r2SCANh, with r2SCAN's spin-orbit correction predicts that TiZn16Ge15As8P24 (space group P1, no. 1) (wavelength: 850, thickness: 1000, diameter: 30, bias: 2, gap: own, bands: semilocal) has a calculated absorber energy bandgap (E_g) in the photodiode of 1.37 eV.
a search for surface states (r2SCAN) gives wurtzite-derived Mg2SbN3 (space group Cmc2_1, no. 36) (remark: may differ on a face or cut of like energy) a calculated in-gap extent of unoccupied surface states below the bulk CBM of 0.02 eV, a calculated extension of filled surface states into the gap from the valence band edge of 0.00 eV and a calculated combined extension of occupied and unoccupied surface states into the gap of 0.02 eV.